Calculated properties

compound  symmetry  case  method  predicted 5d → 4f emission energy E_em of Eu²⁺ [eV]
cubic perovskite LiSrF3  -  -  an estimate of Eu²⁺'s light (r2SCAN+U ΔSCF and a learned potential's force constants, scaled to measurement)  3.38
K2NaAlO3  Cmme, No. 67  site: K  an estimate of Eu²⁺'s light (r2SCAN+U ΔSCF and a learned potential's force constants, scaled to measurement)  2.02
LiSrBr2Cl  Pnma, No. 62  -  an estimate of Eu²⁺'s light (r2SCAN+U ΔSCF and a learned potential's force constants, scaled to measurement)  3.02
fluorite-type barium bromide  -  -  an estimate of Eu²⁺'s light (r2SCAN+U ΔSCF and a learned potential's force constants, scaled to measurement)  3.11
KCa(N3)3  R-3m, No. 166  -  an estimate of Eu²⁺'s light (r2SCAN+U ΔSCF and a learned potential's force constants, scaled to measurement)  1.93
SrAl2S4  I-4  -  an estimate of Eu²⁺'s light (r2SCAN+U ΔSCF and a learned potential's force constants, scaled to measurement)  2.69